Calculations on triclinic C₉H₇Mo₂N₇O₆ in P1̄ with r²SCAN+rVV10 yield a conduction-band density-of-states effective mass of 7.1 m₀, an effective density of states in the conduction band at 300 K of 4.8e+20 cm^-3, a gap to the next-higher conduction band of 0.08 eV, a density of states effective mass of holes of 17 m₀, an effective density of states for holes at T = 300 K of 1.8e+21 cm^-3 and a ΔE(VB1–VB2) of 0.28 eV.
Calculations on monoclinic Tl₂Ca₂PuO₆ in C2/m with r²SCAN yield a conduction-band density-of-states effective mass of 1.7 m₀, an effective density of states in the conduction band at 300 K of 5.7e+19 cm^-3, a gap to the next-higher conduction band in the same spin channel of 0.15 eV, an absolute energy difference between the majority- and minority-spin conduction band edges of 0.68 eV, a valence-band hole effective mass of 4.8 m₀ and a density of states effective mass of holes of 2.6 m₀.